PdSn4 (Ccce) by PBE (remark: doubtful) → mean density of states in a window of roughly ±0.2 eV centred on EF 0.334 states/eV per atom
CaZn2Cu3 (Cmmm), uniaxial strain ∥ [100]: -3% by revPBE (remark: doubtful: the k-mesh, or the interpolation on it, may be too coarse) → mean density of states in a window of roughly ±0.2 eV centred on EF 0.466 states/eV per atom
CoPt3GeSi3 (Pm), -1% (010) biaxial strain by PBE → mean density of states in a window of roughly ±0.2 eV centred on EF 0.290 states/eV per atom, E_strained − E_unstrained 2.265 meV per atom, mean in-plane stress σ∥ (positive = tensile) -2.291 GPa
LaRh2As2 (P4/nmm), -1.5% (001) biaxial strain by r2SCAN → mean density of states in a window of roughly ±0.2 eV centred on EF 0.574 states/eV per atom, E_strained − E_unstrained 4.709 meV per atom, mean in-plane stress σ∥ (positive = tensile) -2.648 GPa
CoPdNi6 (P4/mmm) by PBEsol → mean density of states in a window of roughly ±0.2 eV centred on EF 1.387 states/eV per atom, electron spin polarization in an energy window around EF -74.37 %, maximum site-projected spin moment 1.769 μ_B
W2HfSi6 (C2/m), with the lattice vectors of W2MoSi6 by PBE → mean density of states in a window of roughly ±0.2 eV centred on EF 0.209 states/eV per atom
HfTiB2 (P2_1/m), (001) biaxial strain, ε∥ = +1%, ε⊥ = 0 by AM05 → mean density of states in a window of roughly ±0.2 eV centred on EF 0.518 states/eV per atom
K2CoTiO4 (Pmm2) by vdW-DF-C09 (remark: doubtful) → mean density of states in a window of roughly ±0.2 eV centred on EF 0.187 states/eV per atom, maximum site-projected spin moment 0.084 μ_B
LaPt4In (F-43m), +0.5% (001) biaxial strain by PBEsol → mean density of states in a window of roughly ±0.2 eV centred on EF 0.472 states/eV per atom, E_strained − E_unstrained 0.594 meV per atom, mean in-plane stress σ∥ (positive = tensile) 1.016 GPa
Cu3Al2 (C2/m), +1% biaxial strain in the (001) plane by PBEsol → mean density of states in a window of roughly ±0.2 eV centred on EF 0.203 states/eV per atom
Fe3Mn (R-3m) by LDA → mean density of states in a window of roughly ±0.2 eV centred on EF 1.322 states/eV per atom, avg. Fermi velocity vF 2.780 10⁵ m/s, electron spin polarization in an energy window around EF 31.87 %, maximum site-projected spin moment 1.811 μ_B
ZrPtS2Te2, sheet by PBE → mean density of states in a window of roughly ±0.2 eV centred on EF 0.295 states/eV per atom
PtNiGeSi (Pmn2_1) by LDA → mean density of states in a window of roughly ±0.2 eV centred on EF 0.261 states/eV per atom
L12 TaRh3 (Pm-3m) by PBEsol → mean density of states in a window of roughly ±0.2 eV centred on EF 0.522 states/eV per atom, avg. Fermi velocity vF 5.357 10⁵ m/s, Hill-averaged shear modulus GH 169.6 GPa, Hill-averaged Young's modulus 426.6 GPa, stiffness matrix element C11 457.8 GPa, stiffness matrix element C12 211.1 GPa
WVSeTe3 (P3m1) by LDA → mean density of states in a window of roughly ±0.2 eV centred on EF 0.417 states/eV per atom, electron spin polarization in an energy window around EF -29.67 %, maximum site-projected spin moment 0.614 μ_B
Pd2Ni5 (Immm) by optB88-vdW → mean density of states in a window of roughly ±0.2 eV centred on EF 1.666 states/eV per atom, electron spin polarization in an energy window around EF -79.54 %, maximum site-projected spin moment 0.737 μ_B